- GaAl3P4 (P-43m), Pd on Al's site, an ordered alloy: HSE06 emission width at 300 K (electron capture at charge 0) 0.26 eV